r²SCAN predicts that Sr₄GeS₅ in I4/mmm, tetragonal has a theoretical minimum direct band gap of 1.442 eV.

DD-r2SCANH gives ordered Cs₀.₅K₀.₅CaAs in P4mm, tetragonal (at the lattice parameters of CsKCa₂P₂) a theoretical minimum direct band gap of 2.809 eV.